[r²SCAN] ScZr4N4 [I4/m], In-for-Sc substitution, on 1 of 4 sublattice sites: substitution energy E_sub = 4.0 eV
[DFT-LDA] Ru2CuAl3(100) surface [Pmma], slab thickness = 10.4 Å: vacuum work function = 4.9 eV
[LDA (VWN)] Ru2Ni3PtAl6 [P4/mmm], Ge substituting for Al (site 1 of 3), 16.7% Ge: average DOS within approximately ±0.4 eV of the Fermi level = 0.424 states/eV per atom
[r²SCAN] Sc5Co [C2/m]: ΔEf = -0.1 eV atom⁻¹
[HSE03+SOC] TaWCr2(110) surface [Fm-3m], slab thickness = 8.6 Å: vacuum work function = 4.9 eV
[PET-OMat-S (machine-learned potential)] Ga3SiCP2N [Pm]: ΔEf = -0.2 eV atom⁻¹
[DFT-LDA] Si2Se [Cmcm]: ΔEf = -0.1 eV atom⁻¹
[r2SCAN+rVV10] beta-Nb2C [P-31m], Zr substituting for Nb, 1 in 18: average DOS within approximately ±0.4 eV of the Fermi level = 0.486 states/eV per atom
[HSEsol] Pt7ZnCu [P312]: volume per atom = 14 Å³ per atom
[HSE] Mg2HgZn3Te6 [P3m1], neutral Te monovacancy (site 3 of 6), 36 atoms per supercell: calculated largest energy gap near the Fermi level = 2.131 eV, calculated energy gap between occupied and unoccupied states = 2.131 eV
[HSE] NbMoN2 [P-6m2], neutral Nb monovacancy, 36 atoms per supercell: average DOS within approximately ±0.4 eV of the Fermi level = 0.247 states/eV per atom
[PBEsol+D3(BJ)] In2BiSbTe4 [P2/m], neutral Bi monovacancy, 32 atoms per supercell: calculated energy gap between occupied and unoccupied states = 0.000 eV
[r²SCAN] WMo2Al [P42/mmc], Ta-for-W substitution, on 1 of 8 sublattice sites: substitution energy E_sub = -0.3 eV
[GGA-PBEsol] Mg2Cd4Hg2AsTe7 [P1], well-separated dopants: binding energy Eb of the defect pair (negative for attraction) = -0.036 eV
[HISS+SOC] TaNb2C3(100) surface [P4/nmm], slab thickness = 9.4 Å (remark: doubtful: it includes the strain energy of another functional's geometry): γ_surf = 3.5 J/m^2
[SG4] Pd3Ge(010) surface [Pnma], slab thickness = 11.6 Å: average DOS within approximately ±0.2 eV of the Fermi level = 0.484 states/eV per atom
[r²SCAN] CaNi2SiAs [I4mm]: volume per atom = 16 Å³ per atom
[r2SCAN+D3(BJ)] ordered TaSe0.25S2.75 [Pm]: average distance from Se to its 3 nearest neighbors = 2.523 Å, average distance from S to its 3 nearest neighbors = 2.508 Å
[DFT-LDA] Ti3Ir2NiSi3 [P-62m]: average DOS within approximately ±0.4 eV of the Fermi level = 0.670 states/eV per atom
[GGA-PBEsol] Ta2VO6(100) surface [P42/mnm], slab thickness = 9.5 Å (remark: not the ground state): vacuum work function = 4.9 eV
[rVV10] ZrSnS2Se2 [C2/m], Bi-for-Se substitution (next to 1 Sn and 2 Zr), on 1 of 8 sublattice sites: average DOS within approximately ±0.4 eV of the Fermi level = 0.230 states/eV per atom
[HSE] GeO [Pca21]: calculated smallest valence-to-conduction band gap at the same k-point = 2.796 eV, hole effective mass (harmonic mean over directions) = 0.917 m_0
[DFT-LDA] Ba2SiO4 [P21/m], B substituting for Si, 1 in 8: total spin moment ms of the cell = 1 μB, max. atomic spin moment ms = 0.494 μB
[GGA-PBEsol] Cu8SiGe3 [I4mm]: ΔEf = 0.0 eV atom⁻¹